Simulation summary

[DFT-PBEsol] orthorhombic ZrMnCu2Se4 (No. 42): total magnetic moment per atom = 0.00 μB per atom
[HISS] tetragonal AgV (No. 129), keeping the TiAg lattice: total magnetic moment per atom = 0.70 μB per atom
[DFT-r2SCAN] cubic Ir3Cr (No. 221): total magnetic moment per atom = 0.32 μB per atom
[DFT (LDA)] ZrCo5 (F-43m): total magnetic moment per atom = 0.97 μB per atom
[DFT-HSE06] trigonal FeHf5S6 (No. 162) (remark: not the ground state): total magnetic moment per atom = 0.35 μB per atom
[DFT-HSE06] hexagonal Mn3Ge, +2.4% biaxial strain parallel to (11-20): total magnetic moment per atom = 3.19 μB per atom [measured: unstrained Mn3Ge (D0_22, I4/mmm): saturation moment per atom = 0.23 μB (298 K, composition Mn3.4Ge)]
[PBEsol+SOC] monoclinic NiCo2Fe3 (No. 10): total magnetic moment per atom = 1.99 μB per atom
[DFT-PBEsol] tetragonal SnRh2Cr (No. 139), uniaxially strained by +2% along [110], zero transverse strain: total magnetic moment per atom = 0.00 μB per atom
[r²SCAN+rVV10] MnAu5 (Cmmm): total magnetic moment per atom = 0.76 μB per atom
[DFT-PBEsol] VFeRhPt (Pmmm), -0.5% uniaxial strain along [001] (remark: doubtful): total magnetic moment per atom = 0.42 μB per atom
[PBEsol+SOC] rhombohedral TaVZr2 (No. 166) (remark: not the ground state): total magnetic moment per atom = 0.00 μB per atom
[DFT-HSE06] ScAuCo4 (F-43m): total magnetic moment per atom = 1.03 μB per atom